DFT results

| compound | symmetry | case | theory | remark | residual resistivity per at.% of excess Mo (dilute limit, with Mo on Al's site as the compensating defect, at the 4i Al site whose nearest neighbor is Al at 2.68 Å) [μΩ cm] |
|---|---|---|---|---|---|
| monoclinic Al8Mo3 | C2/m | angle between the a and c axes of 101° | PBEsol + defect scattering theory | not checked against measurements; only the initial slope, as a whole at.% may add far less; may not be converged with the cell's size | 17100 |